Calculated properties

formula & symmetry & theory & bulk modulus B [GPa] \\
\hline
tetragonal Nb$_2$VO$_3$ & P4/mmm, tetragonal & r2SCAN & 243 \\